First-principles data

When a film of NiGe (101) [Pnma] on Ca4P2O (001) [I4/mmm], coincidence cell 2 is calculated with r²SCAN+rVV10, the shortest nearest-neighbour distance across the interface is 2.43 angstrom and the interface dipole potential step ΔV is 2.23 eV.